We ran DD-r²SCAN on a pair made of interstitial hydrogen and a magnesium atom occupying a hafnium lattice site (H_i–Mg_Hf) in baddeleyite-type HfO2 (spin state with total moment 1 μB for defect charge 0 and 0 μB for defect charge -1) (remark: one charge is never the lowest (negative U); the host also self-traps holes; such values missed their lab check) and found that its vertical hole photoionization energy of the defect in charge state 0 is 2.84 eV. When a pair made of a missing oxygen atom and a beryllium atom occupying a gallium lattice site (v_O–Be_Ga) in β-Ga2O3 in C2/m (4 O around the Ga site (mean 1.84 Å) and 3 Ga around the O site (mean 1.91 Å), M = 1 μ_B for charge 0, 0 μ_B for charge -1, charge -1 in its metastable form) is calculated with DD-r²SCAN (remark: one charge is never the lowest (negative U); such values missed their lab check), the E_abs for electron photoemission to the conduction band from q = -1 (vertical) is 2.98 eV.